DFT results

AMSET without the carriers' screening of phonons (r²SCAN's bands fitted to HSE06's, with spin-orbit coupling) predicts that Al1 In2 Sb3 (I-4m2) has a thermoelectric power from AMSET for 10¹⁹ electrons/cm³ at 600 K of -116 μV K⁻¹, an intrinsic electron–polar-phonon scattering rate at 600 K of 9.8 per ps and a relative contribution of polar optical phonons to electron scattering in the pure crystal at 600 K of 89 %.
AMSET without the carriers' screening of phonons (r²SCAN's bands fitted to HSE06's, with spin-orbit coupling) gives Li2 O4 W1 (Fd-3m) (temperature: 600, bands: hse06, carriers: electrons, doping: 19) a thermoelectric power from AMSET for 10¹⁹ electrons/cm³ at 600 K of -555 μV K⁻¹, a maximum n-type power factor at 600 K (AMSET) of 1.9 μW/(cm K²), an AMSET-calculated best-axis power factor (PF) at 600 K, maximized over electron concentration of 1.9 μW/(cm K²), an n-type power factor anisotropy at 600 K (AMSET, best-axis peak over worst-axis value at the same doping) of 1.0 and a maximum figure of merit zT under electron doping at 600 K using an assumed lattice thermal conductivity of 0.11.